HSE06 on r2SCAN+rVV10 geometries gives a (111) superlattice composed of the perovskites CaTiO$_{3}$ and CaHfO$_{3}$ (repeating sequence of 1 then 1 cation planes, unstressed cell) (remark: not checked against measurements) an energy with respect to 0.5 CaTiO$_{3}$ + 0.5 CaHfO$_{3}$ in their perovskite phases of 58.4 meV per formula unit.